Q: What does ωB97M-V//ωB97X-D3(BJ) give for the gas-phase dissociative ionization e⁻ + TaF5(NHMe2) → TaF5 + HNMe2⁺ + 2 e⁻ (remark: not checked against measurements)?
A: The thermochemical threshold energy at 0 K is 9.73 eV.

Q: What does ωB97M-V//ωB97X-D3(BJ) give for the gas-phase dissociative ionization e⁻ + VCp → V + Cp⁺ + 2 e⁻ (remark: not checked against measurements; unsure, as CCSD(T) disagrees; a ground state's spin is unsure)?
A: The thermochemical threshold energy at 0 K is 11.73 eV.

Q: What does r2SCAN-D4//ωB97X-D3(BJ) give for dissociative electron attachment to gas-phase TiCl₃(OAc) yielding Cl⁻ and TiCl₂(OAc) (remark: not checked against measurements)?
A: The thermochemical threshold energy at 0 K is 0.08 eV.

Q: What does r2SCAN-D4//ωB97X-D3(BJ) give for the gas-phase ion-pair formation e⁻ + Ta(OMe)4 → Ta(OMe)3⁺ + OCH3⁻ + e⁻ (remark: not checked against measurements)?
A: The thermochemical threshold energy at 0 K is 8.06 eV.

Task: estimate the B2GP-PLYP-D3(BJ)//ωB97X-D3(BJ) result for the gas-phase dissociative ionization e⁻ + Bi(NMe2) → Bi⁺ + NMe2 + 2 e⁻ (remark: not checked against measurements; a ground state's spin is unsure; an atom's spin-orbit lowering may be too small).
Answer: thermochemical threshold energy at 0 K 8.84 eV

Task: estimate the ωB97M-V//ωB97X-D3(BJ) result for the gas-phase ion-pair formation e⁻ + Ta(NMe2)5 → Ta(NMe2)4⁺ + NMe2⁻ + e⁻ (remark: not checked against measurements).
Answer: thermochemical threshold energy at 0 K 6.79 eV

Q: What does B2GP-PLYP-D3(BJ)//ωB97X-D3(BJ) give for the gas-phase dissociative electron attachment e⁻ + AlMe2(SH) → AlMe(SH)⁻ + CH3 (remark: not checked against measurements)?
A: The thermochemical threshold energy at 0 K is 2.09 eV.

Q: What does PBE0-D3(BJ)//ωB97X-D3(BJ) give for the reaction Ge(NH₂)(g) + e⁻ → Ge⁺(g) + NH₂⁻(g) + e⁻ (remark: not checked against measurements)?
A: The thermochemical threshold energy at 0 K is 10.89 eV.